* La2Mg3Zn3Ge3 in P-62m: r²SCAN σ_abs/V for a small spherical nanoparticle in water at λ = 400–700 nm 9.7 μm²/μm³, σ_abs/V for a small spherical nanoparticle in water at λ = 700–1350 nm 2.3 μm²/μm³
* Nd2Co2Al in Immm: r²SCAN free-carrier plasma energy without interband screening 3.36 eV, minimum Drude plasma frequency over polarization directions 2.67 eV, lowest plasmon energy 13.27 eV, Q_LSP (−ε′/ε″) at 633 nm 0.18, absorptance averaged over the solar spectrum in the opaque limit 41 %, light transmittance τv of a 10 nm layer 23 %
* Ba5Ge3 in P4/ncc: r²SCAN L* 73, CIE a* -1, CIE b* 2, CIELAB chroma C* 2
* double perovskite Ca2MnReO6 in P21/c: r2SCAN+U mean Bader effective charge QB of Ca 1.61 e, mean Bader effective charge QB of Mn 1.58 e, mean Bader effective charge QB of Re 2.80 e, mean Bader effective charge QB of O -1.27 e